Simulation summary

| compound | system | theory | remark | ΔE<sub>FS</sub> of a substitutional solute, bulk MoSi<sub>2</sub> site to MoSi<sub>2</sub> fracture surface (negative if bound) [eV] |
|---|---|---|---|---|
| S_Si substitutional defect at the coincidence-site interface of tetragonal-phase MoSi<sub>2</sub>(110) and N-terminated TiN(111) | 1 solute per 0.71 nm², 4:9 surface unit cell match, twist angle 0.1°, TiN strain 0.9% and 0.6% | r²SCAN | not checked against measurements; an idealized interface, with no sites tried inside the TiN; the fracture surfaces are metastable | -3.90 |